Simulation summary

Formula, System, Theory, Remark, Calculated slab band gap before the recoil [eV]
"2×1-reconstructed Si0.5Ge0.5(100) with one H on each dimer atom, modified by H-to-Cl replacement at 1.6 per nm²", "recoil ejection of SiCl from the surface, COM kick to SiCl along the outward normal, 3 Si-Ge bonds to slab, group's Si at depth 1.94 Å from topmost atom, A_cell = 1.22 nm², T = 0 K", r2SCAN, on a coarse k-mesh that may miss the band edges, 1.66